- antipolar orthorhombic (Pbca) HfO2 with Sr on 3.12% of the cation sites, compensating vacancies on 1.56% of the O sites and uncompensated vacancies on 3.12% of the O sites, stress-free, one quasi-random Hf31SrO61 cell: DFT (LDA) (remark: not checked against measurements) computed band gap (counting any defect levels) 0.68 eV
- monoclinic HfO₂ (space group #14), vanadium substituting for Hf, charge -1, spin 1, about C1 symmetry, nucleus: Hf with 7 O at 2.04 to 2.25 Å, 3.4 Å from the atom with the most spin: DFT-HSE06 (remark: hardly checked against measurements for such a metal; the isotropic part lacks core polarization) smallest-magnitude principal value of the ¹⁷⁷Hf hyperfine tensor 2.33 MHz, principal component of A(¹⁷⁷Hf) with the second-largest magnitude 2.48 MHz, principal component of A(¹⁷⁷Hf) with the largest absolute value 2.82 MHz
- three-N-backbonded Ga dangling bond plus SH near the interface between Si₃N₄ and the polar faces of GaN, interface 1 (Si₃N₄ on Ga-polar GaN(0001)), 0.6 Å into the GaN: DFT-r2SCAN (remark: one site in one model; the defect moves or rebonds away from this site; the site was built around H, so may be tight; a lower structure may be missing; the passivant also bonds to other atoms; a nearby site is lower; a lower state of another sort isn't counted; its depth differs with its charge; not checked against measurements) Eb(SH) relative to the isolated SH radical, Eb > 0 if bound, EF = EC of GaN 1.80 eV
- homogeneous gas reaction RhH(CO)₄ + O → Rh(CO)₄ + OH (abstraction by O): PBE0-D3(BJ)//ωB97X-D3(BJ) (remark: the same calculation in ωB97M-V missed its lab check on transition metals' reaction enthalpies) ΔrH(298 K) -152.0 kJ/mol
- B diffusion in bulk W: DFT-PBEsol (remark: the same calculation in r2SCAN missed its lab check) energy difference between substitutional B and the most stable state of B there 0.40 eV, ΔE(B_i) relative to the most stable B state there 0.00 eV
- reaction Ru(CH2CHCHCH2)(PhEt)* → Ru(PhEt)* + CH2CHCHCH2* on Ru(10-15) precovered with 5.9 NH per nm², 1.69 nm² cell, PhEt: ethylbenzene: r2SCAN+rVV10//rev-vdW-DF2 (remark: the same calculation in rev-vdW-DF2 missed its lab check on clean surfaces' barriers; the layer rearranges into a higher form than its reference, and a lower one may exist; the search may have missed a lower arrangement of the layer) intrinsic activation energy of the surface step, from the adsorbed reactant 0.49 eV, apparent activation energy relative to the gas-phase reactant -2.73 eV
- w-AlN, Zn_Al-O_N pair, charge +1, spin 1/2, about Cs symmetry, nucleus: Zn with 3 N at 1.92 to 2.13 Å and 1 O at 2.15 Å, part of the defect, 2.13 Å from the atom with the most spin: r2SCAN on HSE06 geometries (remark: the isotropic part lacks core polarization) isotropic part of the zinc-67 hyperfine coupling -57.4 MHz, b(⁶⁷Zn) (hyperfine convention A∥ = a + 2b) 8.42 MHz
- monoclinic ZrO₂, Y_Zr-Al_Zr pair, charge -1, spin 1/2, about C1 symmetry, nucleus: Zr with 7 O at 2.03 to 2.35 Å, 2.17 Å from the atom with the most spin: DD-PBE0 on HSE06 geometries (remark: this charge is never the stable one; the isotropic part is numerically unsure by about 3 MHz; the isotropic part lacks core polarization) ⁹¹Zr isotropic hyperfine coupling constant 12.1 MHz